Q: What does DFT-r2SCAN give for Cu on the Al site at the coincidence interface between NiAl(110) and Ta-terminated TaN(0001) in the WC structure (areal solute density 1/1.51 nm⁻², commensurate 13:20 surface cells, θ = 16.1°, ε(TaN) = 1.5%, -0.6%) (remark: not checked against measurements; an idealized interface, with no sites tried inside the TaN)?
A: The segregation energy from a substitutional site in bulk NiAl (negative if bound) (most stable site) is -0.54 eV.

Q: What does DFT-r2SCAN give for Ru in place of Ni at the NiAl(110)/AlN(0001̄) (wurtzite, N-terminated) coincidence interface (solute at the most compressed of the Ni sites, 0.93 nm² of interface per solute, matching 8:11 surface unit cells, rotated 12.4°, AlN at 3.7% and -2.7% strain) (remark: not checked against measurements; an idealized interface, with no sites tried inside the AlN)?
A: The segregation energy from a substitutional site in bulk NiAl (negative if bound) is 0.85 eV.

Q: What does RPBE give for substitutional Sn on the Ni sublattice at the Σ9 (221)/[11̄0] STGB in CsCl-type NiAl (1 solute atom per 0.74 nm²) (remark: not checked against measurements)?
A: The segregation energy from a substitutional site in bulk NiAl (negative if bound) (most stable site) is -1.70 eV.